Task: estimate the r2SCAN+rVV10 result for IrO5Ta [No. 65] (remark: the magnetic order is undecided).
Answer: largest atomic moment 0.07 μB, magnetisation 0.01 T, size of the spin polarisation at Fermi level 40 % and lead of parallel spins over the best other order 1 meV per magnetic atom

Q: What does r2SCAN+rVV10 give for BiF7Ru [No. 4]?
A: The computed band gap is 0.64 eV.

Task: estimate the vdW-DF-cx result for BaS2SbSe [No. 14].
Answer: magnetic moment 0.00 μB/atom

Task: estimate the r2SCAN+U result for CoO4Sb [No. 13].
Answer: formation energy -1.34 eV/atom

Q: What does DFT (r2SCAN) give for N3PtTi4 [No. 194]?
A: The volume is 11.1 Å³/atom.

Task: estimate the DFT (r2SCAN) result for chromium titanium aluminum carbide [No. 194].
Answer: volume 11.1 Å³/atom

Task: estimate the DFT (r2SCAN) result for Co2PtV [No. 59] (remark: the magnetic order is undecided).
Answer: magnetic moment 0.00 μB/atom

Task: estimate the r2SCAN+rVV10 result for NbAsO3 [C2/c].
Answer: formation energy -2.19 eV/atom

Q: What does DFT (r2SCAN) give for the (001) surface of VCrAl [I4mm] (remark: may be polar)?
A: The surface energy is 2.20 J/m2.

Task: estimate the r2SCAN+rVV10 result for AlSc3Te6 [No. 2] (no spin).
Answer: formation energy -1.15 eV/atom

Task: estimate the DFT (r2SCAN) result for Nb2O8Ta [No. 2].
Answer: magnetic moment 0.00 μB/atom

Q: What does DD-RSH-CAM with spin-orbit coupling give for ScSn2SbS6 [P1]?
A: The computed excess of the least direct gap over the band gap by DD-RSH-CAM is 0.12 eV.